Computed values

At the r2SCAN on r2SCAN+rVV10 geometries level, intact adsorbed SiH2I2 on Al2O3 (amorphous, 7.2 surface F per nm²) (coverage 0.90 per nm²) (remark: one small patch, and a learned potential made the glass; the surface is metastable, as it has a lower form) shows a ΔE_vac (adsorbate-covered minus adsorbate-free surface) of -0.60 eV.
At the r2SCAN on r2SCAN+rVV10 geometries level, intact adsorbed TiF4 on silylated SiO2 (α-cristobalite, (101) face) with 2.4 –OSi(CH₃)₃ and 2.4 residual OH per nm² (coverage 0.61 per nm²) (remark: one of several forms of this termination) shows a ΔE_vac (adsorbate-covered minus adsorbate-free surface) of 0.34 eV.
According to r2SCAN on r2SCAN+rVV10 geometries, intact adsorbed AlEt3 on bare monoclinic HfO2(001) (coverage 0.95 per nm²) (remark: the surface is metastable, as it has a lower form; at best metastable, as a reacted form is lower) has a ΔE_vac (adsorbate-covered minus adsorbate-free surface) of -0.44 eV.
At the r2SCAN on r2SCAN+rVV10 geometries level, intact adsorbed AlEt3 on (0001) surface of β-Si3N4 with OH and NH coverages of 6.0 and 6.0 nm⁻² (coverage 0.67 per nm²) (remark: the surface is metastable, as it has a lower form) shows a ΔE_vac (adsorbate-covered minus adsorbate-free surface) of 0.11 eV.